First-principles data

According to hybrid DFT (HSE06), Rb4CdAs2 in R-3m (on the lattice of K4CdAs2) has a Debye temperature from elastic wave velocities of 141.4 K.